Q: What does HSE06 with spin–orbit coupling give for free carriers (electrons) in CuCdAlS₃ (space group Cm, no. 8)?
A: The thermoelectric power at 300 K and a carrier density of 1e+18 cm⁻³ is -302 uV/K, the thermoelectric power at 300 K and a carrier density of 1e+19 cm⁻³ is -128 uV/K and the thermoelectric power at 300 K and a carrier density of 1e+20 cm⁻³ is -34 uV/K.

Task: estimate the HSE06 with spin–orbit coupling result for free carriers (electrons) in Ag₂MgSnTe₄ (space group I-42m, no. 121).
Answer: thermoelectric power at 300 K and a carrier density of 1e+18 cm⁻³ -228 uV/K, thermoelectric power at 300 K and a carrier density of 1e+19 cm⁻³ -100 uV/K and thermoelectric power at 300 K and a carrier density of 1e+20 cm⁻³ -70 uV/K